Formula & Space group & Theory & Formation energy from the elements [eV atom⁻¹] & expt. \\
\hline
orthorhombic AgCrK$_4$P$_2$ & Pmma & r2SCAN+rVV10 & -0.3 & - \\
orthorhombic Ni$_2$TiSc$_4$Si & Ima2 & GGA-PBE & -0.5 & - \\
trigonal GaFe$_2$Li$_3$O$_6$ & P$\bar{3}$m1 & r2SCAN+U & -2.0 & - \\
hexagonal InGdLi & P6$_3$/mmc & r²SCAN & -0.4 & - \\
triclinic Ga$_4$Li$_{15}$ & P$\bar{1}$ & GGA-PBE & -0.2 & - \\
orthorhombic Bi$_2$PbO$_4$ & Cmcm & r2SCAN+rVV10 & -1.3 & - \\
hexagonal Zn$_3$PtIr$_2$La$_3$ & P$\bar{6}$2m & r²SCAN & -0.8 & - \\
EuMg(CO3)2 & R-3c & r²SCAN & -2.3 & - \\
tetragonal BiNi$_2$LaAs & P4/nmm & r²SCAN & -0.7 & - \\
tetragonal Mn$_4$CdO$_5$ & I$\bar{4}$ & PBE+U & -1.9 & - \\
HfPt & Pmma & GGA-PBE & -1.0 & HfPt (phase not stated): formation enthalpy = -226.7 kJ/mol (crystal structure not reported) \\
tetragonal EuSeO$_4$ & I4$_1$/a & r²SCAN & -1.8 & - \\
tetragonal CdSrSbF & P4/nmm & r²SCAN & -2.0 & - \\
tetragonal Bi$_2$Zn$_2$Ba & P4/nmm & r²SCAN & -0.4 & - \\
cubic AlHfAu$_2$ & Fm$\bar{3}$m & r²SCAN & -0.5 & - \\
MgAu2 & Cmmm & r²SCAN & -0.5 & - \\
tetragonal U$_3$ThN$_4$ & P4/mmm & r²SCAN & -1.5 & - \\
triclinic Mo$_2$Fe$_5$Li$_3$O$_{10}$ & P$\bar{1}$ & r2SCAN+U & -1.8 & - \\
monoclinic Co$_2$H$_3$ & C2/m & r²SCAN & 0.1 & - \\
orthorhombic VUO$_5$ & Pma2 & r2SCAN+rVV10 & -3.0 & - \\
KNi2P & P63/mmc & r²SCAN & -0.3 & - \\
orthorhombic OsV$_2$Si & Ama2 & r²SCAN & -0.6 & - \\
RbF & P63/mmc & GGA-PBE & -2.6 & RbF (Fm-3m): formation enthalpy = -549 kJ/mol (298 K) \\
LaAcTa2O8 & I-4 & r²SCAN & -3.5 & - \\
HoMgHO2 & R3m & r²SCAN & -2.6 & - \\
Tl2CaF4 & Pbam & r²SCAN & -2.9 & - \\
NbSiSb & P4/nmm & r²SCAN & -0.5 & - \\
rhombohedral SnIn$_2$Te$_2$ & R$\bar{3}$m & r2SCAN+rVV10 & -0.3 & - \\
orthorhombic CuFeNa$_2$As$_2$ & Ibam & r²SCAN & -0.4 & - \\
Cs6Te2S & P-3m1 & GGA-PBE & -1.0 & - \\
rhombohedral Ni$_3$Tl$_2$F$_8$ & R$\bar{3}$m & r2SCAN+rVV10 & -2.1 & - \\
LaY4Co2 & C2/c & GGA-PBE & -0.1 & - \\